formula & symmetry & case & theory & remark & result \\
\hline
Mg4SnSe4Te & R3m & - & DFT (PBEsol) & - & directionally averaged hole effective mass (harmonic mean) 0.598 m0 \\
Cs2SnPbCl6 & P4/mmm & - & r2SCAN+D3(BJ) & - & directionally averaged hole effective mass (harmonic mean) 0.133 m0 \\
HfTiO4 & P2_1/m & - & DFT (PBE) & doubtful & directionally averaged hole effective mass (harmonic mean) 1.177 m0 \\
Pb4SSeTe2 & Pmm2 & -0.8% biaxial strain in the (001) plane & DFT (PBE) & - & directionally averaged hole effective mass (harmonic mean) 0.124 m0; strain energy 1.073 meV atom⁻¹; average in-plane normal stress (+ tensile, − compressive) -0.679 GPa \\